{"compound": "α-cristobalite SiO2(101) with a single-silanol surface concentration of 4.9 × 10¹⁴ cm⁻²", "system": "reaction O-Sn(tBu)(NMe2)2* + H2O → O-Sn(tBu)(NMe2)(OH)* + HNMe2 (co-reactant's ligand exchange; following O-H* + Sn(tBu)(NMe2)3 → O-Sn(tBu)(NMe2)2* + HNMe2; the grafted Sn is bonded to one O of the surface), simulation cell of area 1.63 nm²", "method": "transition-state theory on r2SCAN+rVV10", "remark": "this method missed its lab check on barriers; the products lie above the transition state", "log10 of the rate constant of crossing the barrier in s⁻¹ (from the adsorbed state, 100 °C)": 9.2, "log10 of the rate constant of crossing the barrier in s⁻¹ (from the adsorbed state, 200 °C)": 9.8, "log10 of the rate constant of crossing the barrier in s⁻¹ (from the adsorbed state, 300 °C)": 10.1, "log10 of the rate constant of crossing the barrier in s⁻¹ (from the adsorbed state, 400 °C)": 10.3}